Computed values

| compound | space group | method | theoretical Eg (direct) [eV] | theoretical band gap including spin-orbit coupling [eV] |
|---|---|---|---|---|
| LiTl2TiCl6 | #12 | HSE06 hybrid DFT | 2.75 | 2.67 |